First-principles data

r2SCAN predicts that cubic Ca3Al2F12 (space group #230) has a ρ of 3.12 g/cc, an E_hull (compound itself excluded from the hull) of 57 meV atom⁻¹ and a cohesive energy of 5.42 eV atom⁻¹.
r2SCAN+rVV10 gives triclinic La2YB3N6 (space group #2) a ρ of 5.50 g/cc, an E_hull (compound itself excluded from the hull) of 35 meV atom⁻¹ and a cohesive energy of 6.66 eV atom⁻¹.
r2SCAN gives cubic Mn5GaSe8 (space group #216) a ρ of 5.22 g/cc, an E_hull (compound itself excluded from the hull) of 32 meV atom⁻¹, a cohesive energy of 3.59 eV atom⁻¹ and a density of states at the Fermi level of 0.32 per eV per atom.
r2SCAN predicts that monoclinic Mg3Ga2O4 (space group #12) has a ρ of 4.53 g/cc, an E_hull (compound itself excluded from the hull) of 62 meV atom⁻¹, a cohesive energy of 4.78 eV atom⁻¹ and a density of states at the Fermi level of 0.03 per eV per atom.
r2SCAN+U predicts that triclinic CuVF4 (space group #1) has a ρ of 4.29 g/cc, an E_hull (compound itself excluded from the hull) of 44 meV atom⁻¹ and a density of states at the Fermi level of 0.09 per eV per atom.
r2SCAN+rVV10 predicts that ScCrTaO7 (space group P1) has a ρ of 5.07 g/cc, an E_hull (compound itself excluded from the hull) of 21 meV atom⁻¹ and a cohesive energy of 6.40 eV atom⁻¹.
r2SCAN+rVV10 gives orthorhombic CuMg3SbF5 (space group #31) a ρ of 4.53 g/cc, a cohesive energy of 4.57 eV atom⁻¹ and a density of states at the Fermi level of 0.044 per eV per atom.
r2SCAN predicts that hexagonal Hf12CrSn5C6 (space group #189) has a ρ of 11.45 g/cc, an E_hull (compound itself excluded from the hull) of 31 meV atom⁻¹, a cohesive energy of 6.68 eV atom⁻¹ and a density of states at the Fermi level of 0.35 per eV per atom.